DFT results

r2SCAN+rVV10 run on a-SiO2 with a surface OH coverage of 4.1 per nm², methoxo(methyl)bis(methylcyclopentadienyl)hafnium adsorbed on a full inhibitor layer of trimethoxy(propyl)silane (bound by Si(nPr)(OMe)3 + H* → SiC5H13O2* + CH4O; 2.8 per nm²), less one molecule per cell,, 1.45 nm² supercell (remark: not checked against measurements; one patch of a glass that a learned potential made; the slab has a lower form) finished: molecular adsorption energy (negative if bound) = -0.88 eV